Crystal	Symmetry	Method	Result
Na4CoTeO6	P2/c	r2SCAN+U	11 component of the elastic stiffness tensor in Voigt notation 152 GPa; 12 component of the elastic stiffness tensor in Voigt notation 28.8 GPa; 13 component of the elastic stiffness tensor in Voigt notation 37.4 GPa; 22 component of the elastic stiffness tensor in Voigt notation 166 GPa; 23 component of the elastic stiffness tensor in Voigt notation 51.5 GPa; 33 component of the elastic stiffness tensor in Voigt notation 176 GPa
grossite Al4CaO7	-	r²SCAN	11 component of the elastic stiffness tensor in Voigt notation 246 GPa; 12 component of the elastic stiffness tensor in Voigt notation 75.4 GPa; 13 component of the elastic stiffness tensor in Voigt notation 53.3 GPa; 22 component of the elastic stiffness tensor in Voigt notation 193 GPa; 23 component of the elastic stiffness tensor in Voigt notation 90.2 GPa; 33 component of the elastic stiffness tensor in Voigt notation 246 GPa
Hf3S6Sc	C2/m, #12	r²SCAN	46 component of the elastic stiffness tensor in Voigt notation 15.8 GPa
IrNiV6	Pm-3, #200	r²SCAN	11 component of the elastic stiffness tensor in Voigt notation 428 GPa; 12 component of the elastic stiffness tensor in Voigt notation 138 GPa; 44 component of the elastic stiffness tensor in Voigt notation 95.4 GPa
C22H28N6O8Zn	P-1, #2	r2SCAN+rVV10	24 component of the elastic stiffness tensor in Voigt notation 1.8 GPa; 25 component of the elastic stiffness tensor in Voigt notation -0.2 GPa; 26 component of the elastic stiffness tensor in Voigt notation 0.8 GPa; 34 component of the elastic stiffness tensor in Voigt notation -5.8 GPa; 35 component of the elastic stiffness tensor in Voigt notation 31.1 GPa; 36 component of the elastic stiffness tensor in Voigt notation -10.0 GPa
Co4Ni3Pd	C2/m, #12	r²SCAN	11 component of the elastic stiffness tensor in Voigt notation 391 GPa; 12 component of the elastic stiffness tensor in Voigt notation 126 GPa; 13 component of the elastic stiffness tensor in Voigt notation 120 GPa; 22 component of the elastic stiffness tensor in Voigt notation 374 GPa; 23 component of the elastic stiffness tensor in Voigt notation 139 GPa; 33 component of the elastic stiffness tensor in Voigt notation 364 GPa
Co5MgMnO12	P1, #1	r2SCAN+U+rVV10	11 component of the elastic stiffness tensor in Voigt notation 356 GPa; 12 component of the elastic stiffness tensor in Voigt notation 101 GPa; 13 component of the elastic stiffness tensor in Voigt notation 29.0 GPa; 22 component of the elastic stiffness tensor in Voigt notation 351 GPa; 23 component of the elastic stiffness tensor in Voigt notation 28.6 GPa; 33 component of the elastic stiffness tensor in Voigt notation 83.6 GPa
Al4AuCa2Cu3	P-4m2, #115	r²SCAN	11 component of the elastic stiffness tensor in Voigt notation 122 GPa; 12 component of the elastic stiffness tensor in Voigt notation 44.9 GPa; 13 component of the elastic stiffness tensor in Voigt notation 66.1 GPa; 33 component of the elastic stiffness tensor in Voigt notation 119 GPa; 44 component of the elastic stiffness tensor in Voigt notation 34.1 GPa; 66 component of the elastic stiffness tensor in Voigt notation 33.7 GPa